{"formula": "8H-ZnS", "xc": "LDA", "hole mass (harmonic mean over directions) [m_e]": 0.392, "observed": "ZnS (phase not stated): hole mass = 0.58 m_e (300 K, zincblende and wurtzite not distinguished)"}
{"formula": "ScGa3Al2P6", "sg": "P3m1, trigonal", "xc": "GGA-PBE", "hole mass (harmonic mean over directions) [m_e]": 0.391}
{"formula": "delafossite InCuO2", "case": "pressure: 1.5 GPa", "xc": "r²SCAN", "remark": "doubtful", "hole mass (harmonic mean over directions) [m_e]": 3.178}
{"formula": "AgNbO2S", "sg": "Ima2, orthorhombic", "xc": "GGA-PBE", "hole mass (harmonic mean over directions) [m_e]": 1.183}
{"formula": "Sc3GaO6", "sg": "R3, rhombohedral", "case": "under biaxial strain of +3% in the (11-20) plane", "xc": "r²SCAN", "hole mass (harmonic mean over directions) [m_e]": 1.306, "energy relative to the unstrained cell [meV/atom]": 17.26, "mean in-plane stress, positive in tension [GPa]": 8.086}
{"formula": "2H-WSSe", "xc": "GFN1-xTB (tight binding)", "hole mass (harmonic mean over directions) [m_e]": 0.697}
{"formula": "Mg4ZnCdO6", "sg": "Pm", "case": "-0.5% biaxial strain in the (001) plane", "xc": "GGA-PBE", "remark": "doubtful", "hole mass (harmonic mean over directions) [m_e]": 1.571}
{"formula": "cubic double perovskite Sr2AlSbO6", "case": "+2.25% strain along [110], no Poisson relaxation", "xc": "LAK", "hole mass (harmonic mean over directions) [m_e]": 1.016, "energy relative to the unstrained cell [meV/atom]": 5.804, "uniaxial stress, positive in tension [GPa]": 7.275}
{"formula": "CdZn3O4", "sg": "Amm2, orthorhombic", "case": "with the lattice vectors of MgZn3O4", "xc": "r²SCAN", "hole mass (harmonic mean over directions) [m_e]": 0.437}
{"formula": "AgInCl4", "sg": "C2/m, monoclinic", "xc": "WC", "remark": "doubtful", "hole mass (harmonic mean over directions) [m_e]": 2.453}
{"formula": "ZrSi3O8", "sg": "C2, monoclinic", "xc": "LAK", "remark": "doubtful", "hole mass (harmonic mean over directions) [m_e]": 4.000}
{"formula": "MgGa2S2Se2", "sg": "C2", "case": "+2.25% biaxial strain in the (001) plane", "xc": "GGA-PBE", "hole mass (harmonic mean over directions) [m_e]": 0.491, "energy relative to the unstrained cell [meV/atom]": 5.746, "mean in-plane stress, positive in tension [GPa]": 1.617}
{"formula": "Mo4SSe7", "sg": "Pm, monoclinic", "case": "uniaxially strained by +1.2% along [100]", "xc": "rVV10", "hole mass (harmonic mean over directions) [m_e]": 0.869}
{"formula": "cubic KCdF3", "sg": "Pm-3m, cubic", "case": "pressure: 3 GPa", "xc": "LDA", "remark": "doubtful", "hole mass (harmonic mean over directions) [m_e]": 0.900}
{"formula": "ZrHf3O8", "sg": "P2/m, monoclinic", "xc": "LDA", "hole mass (harmonic mean over directions) [m_e]": 1.910, "shear modulus (Hill average) [GPa]": 105.6, "Young's modulus (Hill average) [GPa]": 276.1, "Poisson's ratio (Hill average)": 0.307, "longitudinal speed of sound in a polycrystal [km/s]": 6.651}
{"formula": "galena (PbS)", "sg": "Fm-3m", "case": "at 3 GPa", "xc": "r²SCAN", "hole mass (harmonic mean over directions) [m_e]": 0.125, "melting point [K]": 1669, "observed": "PbS (Fm-3m) at ambient pressure: hole mass = 0.1 m_e, melting point = 1127 °C (congruent, liquidus maximum, slightly Pb-rich)"}
{"formula": "pyrite-type ZnSe2", "sg": "Pa-3, cubic", "case": "uniaxially strained by -3% along [110]", "xc": "GGA-PBEsol", "hole mass (harmonic mean over directions) [m_e]": 0.333, "energy relative to the unstrained cell [meV/atom]": 5.389, "uniaxial stress, positive in tension [GPa]": -2.873}
{"formula": "W4S3Se5", "sg": "P3m1", "case": "+2.25% uniaxial strain along [0001]", "xc": "GFN1-xTB (tight binding)", "remark": "doubtful", "hole mass (harmonic mean over directions) [m_e]": 1.232}
{"formula": "Zn3InScO6", "sg": "R3m, rhombohedral", "case": "with the lattice vectors of Zn3InAlO6", "xc": "LDA", "hole mass (harmonic mean over directions) [m_e]": 1.298}
{"formula": "SrCaTi2O6", "sg": "I-42m, tetragonal", "case": "under biaxial strain of -0.8% in the (001) plane", "xc": "LDA", "remark": "doubtful", "hole mass (harmonic mean over directions) [m_e]": 1.231}
{"formula": "HfGeO4", "sg": "P-4m2, tetragonal", "xc": "GGA-PBE", "remark": "doubtful", "hole mass (harmonic mean over directions) [m_e]": 1.651}
{"formula": "Al8P7As", "sg": "Cm", "case": "+2% biaxial strain in the (010) plane, other dimensions held", "xc": "GLLB-SC", "remark": "doubtful", "hole mass (harmonic mean over directions) [m_e]": 0.433}
{"formula": "SrGeO2", "case": "2D slab", "xc": "GGA-PBE", "hole mass (harmonic mean over directions) [m_e]": 1.656}
{"formula": "ZnCdGa4Se8", "sg": "C2, monoclinic", "xc": "GGA-PBEsol", "remark": "doubtful", "hole mass (harmonic mean over directions) [m_e]": 0.636}
{"formula": "Si2GeO6", "sg": "C222, orthorhombic", "case": "under biaxial strain of -2% in the (010) plane", "xc": "r²SCAN", "remark": "doubtful", "hole mass (harmonic mean over directions) [m_e]": 2.938}
{"formula": "rhombohedral K2Sn2O3", "sg": "R-3m, rhombohedral", "xc": "LDA", "hole mass (harmonic mean over directions) [m_e]": 0.141}
{"formula": "CdMnTe2", "sg": "Cm, monoclinic", "case": "under biaxial strain of -0.75% in the (001) plane", "xc": "GGA-PBEsol", "remark": "doubtful", "hole mass (harmonic mean over directions) [m_e]": 0.331}
{"formula": "NaCl-type NaH", "case": "uniaxially strained by -2.4% along [001]", "xc": "GGA-PBEsol", "remark": "doubtful", "hole mass (harmonic mean over directions) [m_e]": 1.395}
{"formula": "ScCu2InO4", "sg": "C2/m, monoclinic", "case": "+1.5% strain along [001], no Poisson relaxation", "xc": "GGA-PBEsol", "remark": "doubtful", "hole mass (harmonic mean over directions) [m_e]": 3.872}
{"formula": "antifluorite Mg2C", "case": "uniaxially strained by -2.4% along [001]", "xc": "LDA", "hole mass (harmonic mean over directions) [m_e]": 0.432, "energy relative to the unstrained cell [meV/atom]": 7.362, "uniaxial stress, positive in tension [GPa]": -7.607}
{"formula": "CaCdBr4", "sg": "P2/m, monoclinic", "xc": "PBE+D4", "hole mass (harmonic mean over directions) [m_e]": 1.012, "shear modulus (Hill average) [GPa]": 8.75, "Young's modulus (Hill average) [GPa]": 22.48, "Poisson's ratio (Hill average)": 0.285}
{"formula": "BaGa2ZrO6", "sg": "R32, rhombohedral", "xc": "GGA-PBEsol", "hole mass (harmonic mean over directions) [m_e]": 1.301}